| formula | space group | system | method | result | measured |
|---|---|---|---|---|---|
| orthorhombic TaNi2Si | Pnma | - | r2SCAN | density 10.76 g/cm³; energy above competing phases 104 meV/atom; cohesive energy 6.01 eV/atom; states at Fermi level 0.65 per eV per atom | - |
| Cu5Si3 | I4/mmm | - | r2SCAN | density 6.90 g/cm³; energy above competing phases 164 meV/atom; cohesive energy 4.08 eV/atom; states at Fermi level 0.31 per eV per atom | - |
| triclinic ScMg2ErO5 | P-1 | spin-restricted | r²SCAN+U | density 5.85 g/cm³ | - |
| tetragonal TiCF7 | I4/mmm | - | r²SCAN+U+rVV10 | density 2.91 g/cm³; energy above competing phases 212 meV/atom | - |
| orthorhombic In2O | Cmcm | - | r2SCAN | density 6.39 g/cm³; cohesive energy 3.56 eV/atom; states at Fermi level 0.17 per eV per atom | In2O (phase not stated): density 6.99 g/cm³ |
| orthorhombic FeHoC2 | Amm2 | - | r2SCAN | density 8.41 g/cm³; energy above competing phases 25 meV/atom; states at Fermi level 0.38 per eV per atom | - |
| cubic ordered In0.25Ga0.75Sb | P-43m | - | r²SCAN+rVV10 | density 6.08 g/cm³; energy above competing phases 198 meV/atom; cohesive energy 2.87 eV/atom; states at Fermi level 0.23 per eV per atom | - |
| Li3Cu3MgNiO8 | R-3m | - | r²SCAN+U | density 5.01 g/cm³ | - |
| CaMgBe4P4 | P2/m | - | r2SCAN | density 2.46 g/cm³; energy above competing phases 9 meV/atom; cohesive energy 3.96 eV/atom | - |
| monoclinic Ir2Ag2O5 | Cm | - | r2SCAN | density 10.25 g/cm³; energy above competing phases 28 meV/atom; cohesive energy 4.45 eV/atom; states at Fermi level 0.42 per eV per atom | - |
| monoclinic V2GaO6 | P21/c | - | r2SCAN | density 4.96 g/cm³; energy above competing phases 55 meV/atom; cohesive energy 5.63 eV/atom | - |
| cubic Ga2PdSe4 | Fd-3m | - | r²SCAN+rVV10 | density 6.18 g/cm³; energy above competing phases 232 meV/atom; cohesive energy 3.42 eV/atom; states at Fermi level 0.91 per eV per atom | - |